Crystal, Symmetry, System, Method, Computed minimum direct band gap [eV]
ZnSiO3 ilmenite, -, -, HSE06@PBE, 5.608
ordered Ge1.5Sn1.5N4, P-6, at 10 GPa, mBJ, 1.954
ordered Sc0.5In0.5N, R-3m, +0.75% uniaxial strain along [0001], GLLB-SC, 3.537
Ga2InScO6, R3, -, GW (G0W0@PBE), 4.484